Simulation summary

With r²SCAN, we obtain for an O vacancy (charge +1; the missing O was bonded to 3 In; nearest metals In at 1.8 Å, In at 2.3 Å, In at 2.4 Å, Ga at 2.9 Å and Ga at 3.5 Å) in amorphous InGaZnO<sub>4</sub> quenched at 3 K/ps (remark: not checked against measurements; a learned potential made the glass; it may ionize in a larger cell; this form is never the stable one in HSE06) a second-moment width √M<sub>2</sub> of the full In, Ga and H ESR hyperfine envelope of 441.5 mT, a second-moment width √M<sub>2</sub> of the full In, Ga and H ESR hyperfine envelope omitting the nucleus with the largest share of M<sub>2</sub> of 45.8 mT and a spin-density participation ratio normalised to a cell of about 170 atoms of 0.050.